Simulation summary

r2SCAN predicts that Mg_Ga-V_As in GaAs (charge +2, atom: Mg with 3 As at 2.49 Å, part of the defect) has a ground-state partial charge on magnesium from Bader analysis of 1.50 e.
r2SCAN predicts that Na on Mg's site next to a vacancy of O in MgO (Fm-3m) (charge -1) (remark: leaves out electrons in basins with no nucleus) has a q_Bader(Mg) averaged over 4 atoms 2.4 Å from the defect center of 1.63 e, a q_Bader(O) averaged over 4 atoms 2.5 Å from the defect center of -1.66 e, a q_Bader(Mg) averaged over 5 atoms 3.1 Å from the defect center of 1.66 e, a net atomic charge from Bader analysis for one O atom 3.3 Å from the center of the defect of -1.66 e, a net atomic charge from Bader analysis for one Mg atom 3.8 Å from the center of the defect of 1.67 e and a q_Bader(Mg) averaged over 3 atoms 4.4 Å from the defect center of 1.67 e.